Crystal & Case & Functional & Remark & Result \\
\hline
H2O2/HCl oxidation of the Ge-H bond in the SiGe cluster model Ge(SiH3)3-H, in water & 1 mol dm⁻³ preassociated etchant, 3 further water molecules treated explicitly, oxidation in one elementary step & ωB97M-V/SMD//B3LYP-D4 & this method missed its lab check & electronic energy ΔE of the prereaction complex referenced to the free reactants -19.1 kJ/mol; electronic energy of the transition state relative to the separated reactants (Ge-O forms, H-O forms, Ge-H breaks, O-O breaks and H transfer) 81.9 kJ/mol; electronic energy change from the isolated reactants to the product complex -417.7 kJ/mol \\
aqueous Si-Si bond cleavage of SiHF-Si by water with NH3 assisting, ten-atom silicon cage capped with H, edge site, as on the (100) face (cluster model) & 1 M etchant, 3 more waters treated explicitly, associative channel & ωB97M-V/SMD//B3LYP-D4 & this method missed its lab check & electronic energy ΔE of the prereaction complex referenced to the free reactants -40.8 kJ/mol; electronic energy change from the isolated reactants to the first TS (silicon–oxygen bond formation and hydrogen transfer) -34.0 kJ/mol; electronic energy of intermediate 1 (adduct) referenced to the infinitely separated reactants -62.9 kJ/mol; INT2 electronic energy relative to infinitely separated reactants (bond broken, new substituent on the central atom) -49.6 kJ/mol; electronic energy of the third saddle point (H transfer) relative to the separated-reactant limit -30.4 kJ/mol; electronic energy change from the isolated reactants to the product complex -121.7 kJ/mol \\
aqueous cleavage of the Si-N bond of Si(OPO(OH)2)(OH)2-NHSiH3 (a cluster model of nitride in phosphoric acid) by water (helped by NH3) & 1 M etchant, 3 more waters treated explicitly, associative channel & ωB97M-V/SMD//B3LYP-D4 & this method missed its lab check & electronic energy ΔE of the prereaction complex referenced to the free reactants -130.7 kJ/mol; electronic energy change from the isolated reactants to the first TS (silicon–oxygen bond formation and hydrogen transfer) -79.2 kJ/mol; electronic energy of the adduct intermediate relative to the separated reactants -141.5 kJ/mol; electronic energy of the silicon–nitrogen bond cleavage transition state (TS2) referenced to the infinitely separated reactants -127.7 kJ/mol; electronic energy change from the isolated reactants to the product complex -155.7 kJ/mol \\
oxidation of GeH3-H at its Ge-H bond by H2O2 with F⁻ ions in aqueous solution & 1 mol dm⁻³ preassociated etchant, 3 further water molecules treated explicitly, oxidation in one elementary step & ωB97M-V/SMD//B3LYP-D4 & this method missed its lab check & electronic energy ΔE of the prereaction complex referenced to the free reactants -11.8 kJ/mol; electronic energy change from the isolated reactants to the product complex -387.3 kJ/mol \\
Si–N bond cleavage in the silicon nitride cluster model Si(OH)3-NHSi(OH)3 by HF with H3PO4 in aqueous solution & explicit solvation by 3 extra waters, 1 molar etchant in preassociated form, associative channel & ωB97M-V/SMD//B3LYP-D4 & this method missed its lab check & electronic energy ΔE of the prereaction complex referenced to the free reactants -56.7 kJ/mol; electronic energy change from the isolated reactants to the first TS (silicon–fluorine bond formation and 2 hydrogen transfers) -49.9 kJ/mol; electronic energy of the adduct intermediate relative to the separated reactants -91.1 kJ/mol; electronic energy of the silicon–nitrogen bond cleavage transition state (TS2) referenced to the infinitely separated reactants -90.3 kJ/mol; electronic energy change from the isolated reactants to the product complex -148.4 kJ/mol \\
reaction of SiH(OH)2-SiH3 with H2O2/NH3 in water (Si-Si bond oxidation, silicon cluster model) & 3 extra waters included explicitly, relative to the preassociated etchant at 1 M, multistep oxidation path & ωB97M-V/SMD//B3LYP-D4 & this method missed its lab check & electronic energy ΔE of the prereaction complex referenced to the free reactants -47.1 kJ/mol; electronic energy of TS1 (Si–O bond formation) relative to the isolated reactants -25.0 kJ/mol; electronic energy of the adduct intermediate relative to the separated reactants -44.5 kJ/mol; electronic energy of the second transition state relative to the separated reactants (Si-O forms, Si-Si breaks, O-O breaks and 2 H transfers) -26.6 kJ/mol; electronic energy change from the isolated reactants to the product complex -604.2 kJ/mol \\
aqueous cleavage of the Si-C bond of Si(OH)F2-CH2SiH3 (a cluster model of SiC or SiCO) by two HF molecules & explicit solvation by 3 extra waters, 1 molar etchant in preassociated form, associative channel & ωB97M-V/SMD//B3LYP-D4 & this method missed its lab check & electronic energy ΔE of the prereaction complex referenced to the free reactants -26.5 kJ/mol; electronic energy change from the isolated reactants to the first TS (silicon–fluorine bond formation and 4 hydrogen transfers) -7.1 kJ/mol; electronic energy of intermediate 1 (adduct) referenced to the infinitely separated reactants -43.4 kJ/mol; E_el(TS2) − E_el(separated reactants) for Si-F bond formation and H transfer -17.5 kJ/mol; ΔE_elec of INT2 (adduct) vs. separated reactants -46.9 kJ/mol; electronic energy of the third transition state relative to the separated reactants, Si-C breaks and 3 H transfers 70.6 kJ/mol \\
Si–C cleavage reaction Si(OH)F2–CH3 + H2O in aqueous solution (ethylenediamine-assisted, cluster model of low-k OSG) & 1 M etchant, 3 more waters treated explicitly, associative channel & ωB97M-V/SMD//B3LYP-D4 & this method missed its lab check & electronic energy ΔE of the prereaction complex referenced to the free reactants -65.6 kJ/mol; electronic energy change from the isolated reactants to the first TS (silicon–oxygen bond formation and 2 hydrogen transfers) -21.4 kJ/mol; electronic energy of the adduct intermediate relative to the separated reactants -75.7 kJ/mol; ΔE(TS2, Si–C cleavage + H transfer) vs. separated reactants 78.4 kJ/mol; electronic energy change from the isolated reactants to the product complex -139.6 kJ/mol \\